When AgZn2Ga (110) (P4/mmm, #123) (4.8 Å film) is calculated with HSE06 hybrid DFT (remark: doubtful: it includes the strain energy of another functional's geometry), the surface energy γ is 0.44 J/m2.
When hcp Ni (10-11) (P63/mmc, #194) (3.7 Å film) is calculated with EAM (force field), the surface energy γ is 1.80 J/m2. Measurements on Ni (Fm-3m) find a mean surface energy of 2.385 J/m² (high temperature, printed temperature unit doubtful).